First-principles data

Cu2InAlSe3S (P1) by r²SCAN → net magnetic moment 0.0 μB per atom
Nb3Ni3C (No. 227) by r²SCAN → net magnetic moment 0.2 μB per atom
Sc4In2O9 (No. 165) by r²SCAN → net magnetic moment 0.0 μB per atom
Mo4Co2C (No. 227) by r²SCAN → net magnetic moment 0.3 μB per atom
CsCu3O2 (No. 164) by r²SCAN → net magnetic moment 0.0 μB per atom
CdCr2Se3S (No. 44) by r²SCAN → net magnetic moment 0.9 μB per atom
Mg3Ni3MnO8 (No. 12) by r²SCAN+U → net magnetic moment 0.1 μB per atom
tetragonal perovskite KCrF3 by r²SCAN+U → net magnetic moment 0.0 μB per atom
LaPdP (No. 194) by r²SCAN → net magnetic moment 0.0 μB per atom
Sc3AlO6 (No. 148) by r²SCANh → net magnetic moment 0.0 μB per atom
Bi3Ir3O11 (No. 201) by r²SCAN (remark: the magnetic order is undecided) → net magnetic moment 0.0 μB per atom
Mn3CoGe4 (No. 146) by r²SCAN → net magnetic moment 1.0 μB per atom
Ho2CTe (No. 166) by r²SCAN+rVV10 (remark: 4f moments left out) → net magnetic moment 0.0 μB per atom
pyrite-type RuS2 (Pa-3) by r²SCAN → net magnetic moment 0.0 μB per atom
Ca2PI (No. 166) by HSE06 → net magnetic moment 0.0 μB per atom
CaCdGe (No. 189) by r²SCAN → net magnetic moment 0.0 μB per atom
ThP (Fm-3m) by PBEsol → net magnetic moment 0.0 μB per atom
B1 LuTe by r²SCAN → net magnetic moment 0.0 μB per atom
Sr2Cu2CoO2Se2 (I4/mmm) by r²SCAN → net magnetic moment 0.0 μB per atom
Sc2WC2 (No. 15) by r²SCAN → net magnetic moment 0.0 μB per atom
TmCoSi2 (Cmcm) by r²SCAN (remark: 4f moments left out) → net magnetic moment 0.0 μB per atom
LiSb3O4Cl2 (No. 38) by r²SCAN+rVV10 → net magnetic moment 0.0 μB per atom
SrPd (No. 63) by r²SCAN → net magnetic moment 0.0 μB per atom
Li2Mn3O7 (P-1) by r²SCAN → net magnetic moment 0.0 μB per atom